Computed values

Q: What does r²SCAN give for RhLi in Pm-3m, cubic?
A: The max. atomic moment is 0.37 μB, the spontaneous magnetization is 0.18 T, the magnitude of the spin polarization at the Fermi level is 35 % and the ferromagnetic stabilization energy relative to the lowest competing magnetic order is 3 meV per magnetic atom.

Task: estimate the r2SCAN+U result for CaFeMo2O8 in P2.
Answer: max. atomic moment 3.44 μB, spontaneous magnetization 0.00 T and ferromagnetic stabilization energy relative to the lowest competing magnetic order -1.2 meV per magnetic atom